DFT results

compound  space group  system  method  remark  result
Ru  P63/mmc  ordered alloy with Cr on 1 of 16 Ru sites, neutral Ru15Cr cell of symmetry P-6m2, in tension along [0001], other stresses relaxed  r2SCAN meta-GGA  -  μ_tot (per 16-atom cell, 0% tensile strain) 0.44 μ_B; μ_tot (per 16-atom cell, 1% tensile strain) 0.42 μ_B; μ_tot (per 16-atom cell, 2.5% tensile strain) 0.39 μ_B; μ_tot (per 16-atom cell, 5% tensile strain) 0.35 μ_B; μ_tot (per 16-atom cell, 7.5% tensile strain) 0.37 μ_B; μ_tot (per 16-atom cell, 10% tensile strain) 0.37 μ_B
W (wolfram)  Im-3m  ordered alloy with manganese at a site fraction x = 1/16 on the tungsten sublattice, charge-neutral W15Mn cell with Pm-3m symmetry, uniaxial tensile loading along [100], all other stress components relaxed to zero  r2SCAN meta-GGA  -  μ_tot (per 16-atom cell, 0% tensile strain) 2.77 μ_B; μ_tot (per 16-atom cell, 1% tensile strain) 2.78 μ_B; μ_tot (per 16-atom cell, 2.5% tensile strain) 2.82 μ_B; μ_tot (per 16-atom cell, 5% tensile strain) 2.8 μ_B; μ_tot (per 16-atom cell, 7.5% tensile strain) 2.74 μ_B; μ_tot (per 16-atom cell, 10% tensile strain) 2.73 μ_B
Co  P63/mmc  under a constant hydrostatic tension of 2 GPa, in tension along [0001], other stresses relaxed, stress and strain counted from the hydrostatic state  DFT (PBEsol)  past the first instability in PBEsol  μ_tot (per 2-atom cell, 12.5% tensile strain) 3.35 μ_B; μ_tot (per 2-atom cell, 15% tensile strain) 3.39 μ_B; μ_tot (per 2-atom cell, 17.5% tensile strain) 3.42 μ_B; μ_tot (per 2-atom cell, 20% tensile strain) 3.45 μ_B; μ_tot (per 2-atom cell, 22.5% tensile strain) 3.47 μ_B; μ_tot (per 2-atom cell, 25% tensile strain) 3.49 μ_B
cubic Ni (nickel)  Fm-3m  pure shear stress on the (001) plane in the [110] direction  DFT (PBEsol)  past the first instability in PBEsol  net magnetisation per cell of 1 atoms at 17.5% shear deformation 0.61 μ_B; net magnetisation per cell of 1 atoms at 21% shear deformation 0.61 μ_B; net magnetisation per cell of 1 atoms at 24.5% shear deformation 0.60 μ_B; net magnetisation per cell of 1 atoms at 28% shear deformation 0.58 μ_B